Simulation summary

Calculations on Ni2Pd2W (C2/m) with MACE-MPA-0 (machine-learned potential) yield a shear modulus (VRH average) of 79.79 GPa, a VRH-averaged elastic modulus E of 212.7 GPa, a Poisson's ratio (Hill) of 0.333, a polycrystalline P-wave velocity of 5.037 km/s, a S-wave velocity of the polycrystalline material of 2.522 km/s and a Debye characteristic temperature from elastic data of 352.8 K.